Computed values

Crystal, Symmetry, Theory, Result
La6AsSe3S2, C2/m, r2SCAN+rVV10, electronic density of states at the Fermi level N(E_F) 0.50 per eV per atom
Ca4Mg4O(PO4)4F3, C2, HSE06, calculated minimum direct energy gap 3.48 eV
BaMnAsO6, P312, r2SCAN+U, total magnetic moment per atom 0.22 μ_B/atom
Y6CoSe5, C2/m, r2SCAN, atomic volume 24.3 Å³ per atom